Simulation summary

When Ge2As2Te5 in P-3m1 (P-3m1 order with 0% unlike pairs) is calculated with rVV10, the crystallographic density Dx is 6.007 g/cc, the mean nearest-neighbor separation is 2.948 Å, the lattice parameter a is 4.255 Å and the c lattice constant is 32.91 Å. Experimentally, Ge2As2Te5 (trigonal, P-3m1) has a density of 6.3 g/cm³ (X-ray density).

We ran GGA-PBE on Pd2SmZn2 in I4/mmm and found that its crystallographic density Dx is 8.513 g/cc, its mean nearest-neighbor separation is 2.675 Å, its lattice parameter a is 4.267 Å, its c lattice constant is 10.58 Å and its average Zn-site bond length (5 nearest neighbors) is 2.540 Å.